Simulation summary

Formula, Symmetry, Theory, C11 [GPa], C12 [GPa], C13 [GPa], C22 [GPa], C23 [GPa], C33 [GPa]
La3InSn4, Fmm2, r²SCAN, 109, 36.5, 24.4, 108, 25.8, 116